First-principles data

low-density amorphous InGaZnO<sub>4</sub> (5.24 g/cm³), In atom (neighbours O at 2.01, 2.05 and 2.08 Å; nearest metal In at 3.11 Å; 1.6 Å from the defect) at an O vacancy (charge +1; the missing O was bonded to 3 In and 1 Zn; nearest metals In at 1.6 Å, In at 2.0 Å, In at 2.8 Å, Zn at 2.8 Å and Zn at 3.3 Å) by HSE06 on r2SCAN geometries (remark: a learned potential made the glass; this form is never the stable one in HSE06) => integrated s spin density within the atom's PAW sphere 0.053 electrons, p component of the local spin magnetization in the PAW sphere 0.067 electrons, on-site d spin population (PAW sphere) 0.016 electrons